Simulation summary

HSE06+D3 predicts that C4H3As3 in Pc has a computed E_g^dir of 2.922 eV and an orientationally averaged effective hole mass (harmonic average) of 3.282 m_e.

PBEsol predicts that Cs2CeBr6 in P-3m1 has a lowest optical phonon frequency at Γ (imaginary shown as negative) of 18.69 cm⁻¹.